DFT results

CdZnTe2 (Cm), F on Te's site, site 2a at 0.05 0 0.7; r2SCAN+rVV10 with HSE06 band edges; transition level ε(−1/+1) measured from the VBM: 0.97 eV; transition level ε(−1/+1) measured down from the CBM: 0.87 eV
titanite-type CaAlTaO5, V_Al center; r2SCAN with HSE06 band edges; transition level ε(−3/−2) measured from the VBM: 1.96 eV; transition level ε(−3/−2) measured down from the CBM: 3.58 eV
Sn2O(SO4) (P-421c), Nd on Sn's site, site 8e at 0.01 0.16 0.13, in the growth that favours it most; r2SCAN with HSE06 band edges; formation energy with the Fermi level at midgap: 1.86 eV
PdBr (R-3m, No. 166); r2SCAN+rVV10; volume: 21.9 Å³ per atom
Nb2O5 (P1), Ti on Nb's site, site 1a at 0.94 0.35 0.53; r2SCAN with HSE06 band edges; no. of unpaired electrons for defect charge +1: 0.00; no. of unpaired electrons for defect charge 0: 1; no. of unpaired electrons for defect charge -1: 0.00
wurtzite GaN, V_Ga-Mg_Ga; HSE06 (remark: the host may rearrange around Mg_Ga–v_Ga(+1); Mg_Ga–v_Ga can rearrange into a lower defect); E_bind (> 0 is attractive) for (Mg_Ga–V_Ga)^+1 from Mg_Ga^0 + V_Ga^+1: 1.46 eV
K2TeOF4 (Cmcm), (021) surface, ending in K over KOF2, from the bulk band edges; HSE06; electron affinity: 0.62 eV
ordered BaSe0.8S0.2 (Immm, No. 71), N_Se center, Wyckoff position 4j (0.5, 0, 0.1); r2SCAN+rVV10 with HSE06 band edges; FWHM at 300 K of the luminescence from hole capture by a centre of charge -1: 0.42 eV
BaAl(BO3)F2 (P-62c, No. 190), V_Al center, at the chemical potential limit most favorable to the defect; r2SCAN with HSE06 band edges; formation energy E_f of the defect with charge -3 for a Fermi level at the top of the valence band: 14.33 eV
Ce2NI3 (C2/m); HSE06; theoretical band gap energy E_g of the free-standing monolayer: 1.69 eV
KNbF6(001) (P4_2/mcm, No. 132), half a layer of K termination above 2 F; r2SCAN; theoretical band gap energy at the crystal face: 6.00 eV
ordered GaSb0.25As0.75 (P-43m, No. 215), Si_Ga center, at the chemical potential limit most favorable to the defect; r2SCAN+rVV10 with HSE06 band edges; formation energy with the Fermi level at midgap: 0.53 eV